DFT-HSE06 gives Sn incorporated on the P sublattice (SnP) in GaP (gallium phosphide) (charge +1, spin 1, about C3v symmetry, nucleus: P with 4 Ga at 2.34 to 2.36 Å, 3.9 Å from the atom with the most spin, mean of 3 alike) (remark: the ground state is unsure; the isotropic part lacks core polarization) a ³¹P Fermi contact hyperfine constant of 3.56 MHz and a ³¹P anisotropic hyperfine coupling constant b (A∥ = a + 2b) of 3.44 MHz.